{"formula": "V11Ga2Al3", "sg": "Cmm2", "xc": "PBE", "magnetic moment [Bohr magnetons per atom]": 0.08}
{"formula": "SrBiO2Cl", "sg": "I41/amd", "xc": "r2SCAN", "magnetic moment [Bohr magnetons per atom]": 0.00}
{"formula": "Cu2TiTe2", "sg": "P-3m1", "xc": "PBE", "magnetic moment [Bohr magnetons per atom]": 0.00}
{"formula": "CsNbI3", "sg": "P63/mmc", "xc": "r2SCAN+rVV10", "magnetic moment [Bohr magnetons per atom]": 0.00}